{"formula": "adsorbate-free Mo(110)", "case": "Cl atom (in Cl3Ta; bonded to Ta, and to Mo of the surface) of reacted TaCl5 (split into Cl3Ta (on Mo) and 2 × Cl (on Mo)), 0.89 nm⁻² coverage", "xc": "r2SCAN ΔSCF on r2SCAN+rVV10 geometries", "remark": "not checked against measurements; other products may be lower", "core-level Cl 2p3/2 binding-energy shift (relative to Cl bonded to Ta in gaseous TaCl5, a mean over 5 such atoms, after adding the adsorbate-free surface's work function) [eV]": -1.98, "initial-state part of the Cl 2p3/2 shift (relative to Cl bonded to Ta in gaseous TaCl5, a mean over 5 such atoms, after adding the adsorbate-free surface's work function) [eV]": 0.41, "final-state (screening) part of the Cl 2p3/2 shift (relative to Cl bonded to Ta in gaseous TaCl5, a mean over 5 such atoms, after adding the adsorbate-free surface's work function) [eV]": -2.39}
{"formula": "fluorinated hexagonal (wurtzite) ZnO(10-10) with a surface F density of 11.9 nm⁻²", "case": "Cl atom (bonded to 2 Zn of the surface) of reacted BCl3 (split into BCl2 (on O) and Cl (on Zn)), 0.75 nm⁻² coverage", "xc": "r2SCAN ΔSCF on r2SCAN+rVV10 geometries", "remark": "not checked against measurements; the surface is metastable, as it has a lower form; other products may be lower", "core-level Cl 2p3/2 binding-energy shift (relative to Cl bonded to B in gaseous BCl3) [eV]": -1.13, "initial-state part of the Cl 2p3/2 shift (relative to Cl bonded to B in gaseous BCl3) [eV]": 0.53, "final-state (screening) part of the Cl 2p3/2 shift (relative to Cl bonded to B in gaseous BCl3) [eV]": -1.66}
{"formula": "bare m-HfO2(001) surface", "case": "Cl atom (bonded to Si, and to 2 Hf of the surface; one of 2 alike) of intact adsorbed Si2Cl6, 0.95 nm⁻² coverage", "xc": "PBEsol ΔSCF on r2SCAN+rVV10 geometries", "remark": "not checked against measurements; the surface is metastable, as it has a lower form; at best metastable, as a reacted form is lower", "core-level Cl 2p3/2 binding-energy shift (relative to Cl bonded to Si in gaseous Si2Cl6) [eV]": -1.67}
{"formula": "gaseous niobium pentachloride (NbCl5)", "case": "Cl atom (bonded to Nb; Cl-Nb 2.32 Å; one of 2 alike), single molecule in vacuum", "xc": "all-electron r2SCAN ΔSCF on r2SCAN+rVV10 geometries", "remark": "its lab check passed, but lacked some of these elements", "core-level Cl 2p3/2 binding-energy shift (relative to Cl bonded to H in gaseous HCl) [eV]": -1.93}
{"formula": "am-InGaZnO4 with a surface OH concentration of 6.9 per nm²", "case": "Cl atom (in ClHInO; bonded to In; accepting an H bond from O) of the adsorbed product of the step O-InCl2* + H2O → O-InCl(OH)* + HCl (earlier: InCl3 monomer binds at O-H and loses Cl as HCl), 0.86 nm⁻² coverage", "xc": "PBEsol ΔSCF on r2SCAN+rVV10 geometries", "remark": "not checked against measurements; one small patch, and a learned potential made the glass; the surface is metastable, as it has a lower form; the product may have lower forms", "core-level Cl 2p3/2 binding-energy shift (relative to Cl bonded to In in gaseous InCl3) [eV]": -2.43}
{"formula": "am-Ta2O5 with a surface OH concentration of 4.7 per nm²", "case": "Cl atom (in Cl4Ta; bonded to Ta; accepting an H bond from O; one of 4 alike) of the adsorbed product of the step O-H* + TaCl5 → O-TaCl4* + HCl, 0.79 nm⁻² coverage", "xc": "PBEsol ΔSCF on r2SCAN+rVV10 geometries", "remark": "not checked against measurements; one small patch, and a learned potential made the glass; the surface is metastable, as it has a lower form; the product may have lower forms", "core-level Cl 2p3/2 binding-energy shift (relative to Cl bonded to Ta in gaseous TaCl5, a mean over 5 such atoms) [eV]": -2.30}
{"formula": "unpassivated germanium (100) in the p(2×2) tilted-dimer structure", "case": "Cl atom (bonded to Ge of the surface; one of 2 alike) of the adsorbed product of the step MoO2Cl* → MoO2* + Cl* (earlier: MoO2Cl2 dissociates at its bond to Cl), 0.78 nm⁻² coverage", "xc": "HSE06 ΔSCF on r2SCAN+rVV10 geometries", "remark": "not checked against measurements; the product may have lower forms", "core-level Cl 2p3/2 binding-energy shift (relative to Cl bonded to Mo in gaseous MoO2Cl2) [eV]": -3.56}
{"formula": "clean β-Si3N4(0001) slab", "case": "Cl atom (bonded to Si, and to Si of the surface; Cl-Si 2.34 Å, Cl-surface Si 2.24 Å) of intact adsorbed SiHCl3, 0.67 nm⁻² coverage", "xc": "HSE06 ΔSCF on r2SCAN+rVV10 geometries", "remark": "not checked against measurements; the surface is metastable, as it has a lower form; at best metastable, as a reacted form is lower", "core-level Cl 2p3/2 binding-energy shift (relative to Cl bonded to Si in gaseous SiHCl3) [eV]": -0.63}
{"formula": "GaAs(110) fully covered with Ga-OH and As-H groups (one OH per top Ga, one H per top As)", "case": "Cl atom (in Cl3Ti; bonded to Ti; accepting an H bond from O; one of 3 alike) of the adsorbed product of the step O-H* + TiCl4 → O-TiCl3* + HCl, 0.74 nm⁻² coverage", "xc": "HSE06 ΔSCF on r2SCAN+rVV10 geometries", "remark": "not checked against measurements; the surface is metastable, as it has a lower form; the product may have lower forms", "core-level Cl 2p3/2 binding-energy shift (relative to Cl bonded to Ti in gaseous TiCl4) [eV]": -1.77}
{"formula": "clean α-Al2O3(0001) slab", "case": "Cl atom (in Cl3Si; bonded to Si) of the adsorbed product of the step SiCl3* → SiCl2* + Cl* (earlier: Si2Cl6 dissociates at its bond to SiCl3; SiCl3 = trichlorosilyl), 0.73 nm⁻² coverage", "xc": "r2SCAN ΔSCF on r2SCAN+rVV10 geometries", "remark": "not checked against measurements; the product may have lower forms", "core-level Cl 2p3/2 binding-energy shift (relative to Cl bonded to Si in gaseous Si2Cl6) [eV]": -2.36, "initial-state part of the Cl 2p3/2 shift (relative to Cl bonded to Si in gaseous Si2Cl6) [eV]": -1.38, "final-state (screening) part of the Cl 2p3/2 shift (relative to Cl bonded to Si in gaseous Si2Cl6) [eV]": -0.98}
{"formula": "Si0.5Ge0.5(100)-(2×1):H with one H per dimer atom", "case": "Cl atom (in BCl2; bonded to B; one of 2 alike) of the adsorbed product of the step Si-H* + BCl3 → Si-BCl2* + HCl, 0.82 nm⁻² coverage", "xc": "r2SCAN ΔSCF on r2SCAN+rVV10 geometries", "remark": "not checked against measurements; one random arrangement of the alloy; the product may have lower forms", "core-level Cl 2p3/2 binding-energy shift (relative to Cl bonded to B in gaseous BCl3) [eV]": -2.27, "initial-state part of the Cl 2p3/2 shift (relative to Cl bonded to B in gaseous BCl3) [eV]": -0.24, "final-state (screening) part of the Cl 2p3/2 shift (relative to Cl bonded to B in gaseous BCl3) [eV]": -2.03}
{"formula": "adsorbate-free Ta(110)", "case": "Cl atom (in Cl4Ta; bonded to Ta, and to Ta of the surface; one of 2 alike) of the adsorbed product of the step TaCl5 → TaCl4* + Cl*, 0.81 nm⁻² coverage", "xc": "r2SCAN ΔSCF on r2SCAN+rVV10 geometries", "remark": "not checked against measurements; the product may have lower forms", "core-level Cl 2p3/2 binding-energy shift (relative to Cl bonded to Ta in gaseous TaCl5, a mean over 5 such atoms, after adding the adsorbate-free surface's work function) [eV]": -1.87, "initial-state part of the Cl 2p3/2 shift (relative to Cl bonded to Ta in gaseous TaCl5, a mean over 5 such atoms, after adding the adsorbate-free surface's work function) [eV]": 0.52, "final-state (screening) part of the Cl 2p3/2 shift (relative to Cl bonded to Ta in gaseous TaCl5, a mean over 5 such atoms, after adding the adsorbate-free surface's work function) [eV]": -2.39}
{"formula": "AlN(10-10), with one F on each top Al and one H on each top N", "case": "Cl atom (in ClH2Si; bonded to Si) of reacted SiH2Cl2 (split into ClFH2Si (with F from the slab, with no bond to the surface) and Cl (on Al)), 1.08 nm⁻² coverage", "xc": "r2SCAN ΔSCF on r2SCAN+rVV10 geometries", "remark": "not checked against measurements; other products may be lower", "core-level Cl 2p3/2 binding-energy shift (relative to Cl bonded to Si in gaseous SiH2Cl2) [eV]": -0.17, "initial-state part of the Cl 2p3/2 shift (relative to Cl bonded to Si in gaseous SiH2Cl2) [eV]": 0.74, "final-state (screening) part of the Cl 2p3/2 shift (relative to Cl bonded to Si in gaseous SiH2Cl2) [eV]": -0.91}
{"formula": "adsorbate-free Al(111)", "case": "Cl atom (in Cl3Si; bonded to Si; one of 3 alike) of the adsorbed product of the step SiCl4 → SiCl3* + Cl*, 0.91 nm⁻² coverage", "xc": "PBEsol ΔSCF on r2SCAN+rVV10 geometries", "remark": "not checked against measurements; the product may have lower forms", "core-level Cl 2p3/2 binding-energy shift (relative to Cl bonded to Si in gaseous SiCl4, after adding the adsorbate-free surface's work function) [eV]": -3.34}
{"formula": "W(110), with half a layer of O in threefold hollows (2×1)", "case": "Cl atom (in Cl3Hf; bonded to Hf, and to W of the surface) of the adsorbed product of the step HfCl4 → HfCl3* + Cl*, coverage 0.88 per nm²", "xc": "PBEsol ΔSCF on r2SCAN+rVV10 geometries", "remark": "not checked against measurements; the product may have lower forms", "core-level Cl 2p3/2 binding-energy shift (relative to Cl bonded to Hf in gaseous HfCl4, after adding the adsorbate-free surface's work function) [eV]": -1.70}
{"formula": "clean β-Ga2O3(010) slab", "case": "Cl atom (in Cl4Ta; bonded to Ta, and to Ga of the surface; Cl-Ta 2.71 Å, Cl-surface Ga 2.26 Å) of reacted TaCl5 (split into Cl4Ta (on Ga and O) and Cl (on Ga)), 0.73 nm⁻² coverage", "xc": "r2SCAN ΔSCF on r2SCAN+rVV10 geometries", "remark": "not checked against measurements; the surface is metastable, as it has a lower form; other products may be lower", "core-level Cl 2p3/2 binding-energy shift (relative to Cl bonded to Ta in gaseous TaCl5, a mean over 5 such atoms) [eV]": -1.05, "initial-state part of the Cl 2p3/2 shift (relative to Cl bonded to Ta in gaseous TaCl5, a mean over 5 such atoms) [eV]": -0.12, "final-state (screening) part of the Cl 2p3/2 shift (relative to Cl bonded to Ta in gaseous TaCl5, a mean over 5 such atoms) [eV]": -0.93}
{"formula": "clean TiN(100) surface", "case": "Cl atom (in Cl3Si; bonded to Si, and to Ti of the surface; one of 2 alike) of the adsorbed product of the step SiCl3* → SiCl2* + Cl* (earlier: Si2Cl6 dissociates at its bond to SiCl3; SiCl3 = trichlorosilyl), 0.86 nm⁻² coverage", "xc": "RPBE ΔSCF on r2SCAN+rVV10 geometries", "remark": "not checked against measurements; the program warned about the relaxation's electronic state; the product may have lower forms", "core-level Cl 2p3/2 binding-energy shift (relative to Cl bonded to Si in gaseous Si2Cl6, after adding the adsorbate-free surface's work function) [eV]": -4.01}
{"formula": "bare Si(111), with adatoms and rest atoms (2×2)", "case": "Cl atom (bonded to Hf; Cl-Hf 2.37 Å; one of 2 alike) of intact adsorbed HfCl4, coverage 0.65 per nm²", "xc": "HSE06 ΔSCF on r2SCAN+rVV10 geometries", "remark": "not checked against measurements; the real surface's full reconstruction is left out; partly dissociated, with a bond stretched by over 18%; at best metastable, as a reacted form is lower", "core-level Cl 2p3/2 binding-energy shift (relative to Cl bonded to Hf in gaseous HfCl4) [eV]": -2.66}
{"formula": "bare monoclinic ZrO2(-111)", "case": "Cl atom (bonded to 2 Zr of the surface) of the adsorbed product of the step TiCl3* → TiCl2* + Cl* (earlier: TiCl4 dissociates at its bond to Cl), coverage 0.75 per nm²", "xc": "r2SCAN ΔSCF on r2SCAN+rVV10 geometries", "remark": "not checked against measurements; the product may have lower forms", "core-level Cl 2p3/2 binding-energy shift (relative to Cl bonded to Ti in gaseous TiCl4) [eV]": -2.84, "initial-state part of the Cl 2p3/2 shift (relative to Cl bonded to Ti in gaseous TiCl4) [eV]": -1.67, "final-state (screening) part of the Cl 2p3/2 shift (relative to Cl bonded to Ti in gaseous TiCl4) [eV]": -1.17}
{"formula": "clean Si-Co-Si trilayer-terminated CoSi2(111)", "case": "Cl atom (bonded to W; Cl-W 2.30 Å) of intact adsorbed WCl5, 0.91 nm⁻² coverage", "xc": "RPBE ΔSCF on r2SCAN+rVV10 geometries", "remark": "not checked against measurements; may be in another magnetic state; at best metastable, as a reacted form is lower", "core-level Cl 2p3/2 binding-energy shift (relative to Cl bonded to H in gaseous HCl, after adding the adsorbate-free surface's work function) [eV]": -4.39}
{"formula": "hydroxylated hexagonal La2O3(0001), with 10.0 OH per nm²", "case": "Cl atom (in Cl3Zr; bonded to Zr) of the adsorbed product of the step O-H* + ZrCl4 → O-ZrCl3* + HCl, coverage 0.83 per nm²", "xc": "r2SCAN ΔSCF on r2SCAN+rVV10 geometries", "remark": "not checked against measurements; one of several forms of this termination; the surface is metastable, as it has a lower form; the product may have lower forms; a little less sure, as it converged slowly", "core-level Cl 2p3/2 binding-energy shift (relative to Cl bonded to Zr in gaseous ZrCl4) [eV]": -4.09, "final-state (screening) part of the Cl 2p3/2 shift (relative to Cl bonded to Zr in gaseous ZrCl4) [eV]": -0.91}
{"formula": "silanol-terminated SiO2 (α-cristobalite, (101) face) with 4.9 single ≡Si–OH sites per nm²", "case": "Cl atom (in Cl2H2O2V; bonded to V; accepting an H bond from O) of the adsorbed product of the step O-VOCl2* + H2O → O-VCl2(OH)2* (earlier: VOCl3 binds at O-H and loses Cl as HCl), 0.61 nm⁻² coverage", "xc": "PBEsol ΔSCF on r2SCAN+rVV10 geometries", "remark": "not checked against measurements; the product may have lower forms", "core-level Cl 2p3/2 binding-energy shift (relative to Cl bonded to V in gaseous VOCl3) [eV]": -2.06}